- HfTiSiSe2 (P4/nmm): r2SCAN heat of formation -1.1 eV per atom